Simulation summary

## crystalline Ru₃Zr gate electrode on a-HfO₂, with 2 interfacial O atoms per nm²
r²SCAN results
remark: a learned potential made the glass; this method failed its lab check
gate electrode EWF: 4.208 eV